Within r2SCAN+U+rVV10, CoC2O4·2H2O (space group C2/c) is found to have an n-type DOS effective mass of 4.1 m₀, a N$_{c}$ at 300 K of 2.1e+20 cm⁻³, an energy separation to the next conduction band of the same spin of 0.06 eV, an effective mass of holes of 13 m₀, a m$_{dh}$* of 12 m₀ and an effective density of states in the valence band at 300 K of 1.1e+21 cm⁻³.
Within DFT-r2SCAN, orthorhombic BaTa$_{6}$O$_{16}$ (space group Amm2) is found to have an n-type DOS effective mass of 1.5 m₀, a N$_{c}$ at 300 K of 4.4e+19 cm⁻³, a ΔE to next CB of 0.03 eV, an effective mass of holes of 2.7 m₀, a m$_{dh}$* of 3.6 m₀ and an effective density of states in the valence band at 300 K of 1.7e+20 cm⁻³.
Within DFT-r2SCAN, monoclinic Nd$_{4}$Cu(TeO$_{3}$)$_{5}$Cl$_{3}$ (space group C2) is found to have an n-type DOS effective mass of 3.5 m₀, a N$_{c}$ at 300 K of 1.7e+20 cm⁻³, a ΔE to next CB of 0.08 eV, an effective mass of holes of 20 m₀, a m$_{dh}$* of 11 m₀ and an effective density of states in the valence band at 300 K of 8.8e+20 cm⁻³.
trigonal Fr$_{3}$LaSb$_{2}$O$_{6}$ (space group P$\bar{3}$m1) was studied in DFT-r2SCAN, where its n-type DOS effective mass equals 6.8 m₀, its N$_{c}$ at 300 K equals 4.4e+20 cm⁻³, its ΔE to next CB equals 0.00 eV, its effective mass of holes equals 1.7 m₀, its m$_{dh}$* equals 4.3 m₀ and its effective density of states in the valence band at 300 K equals 2.2e+20 cm⁻³.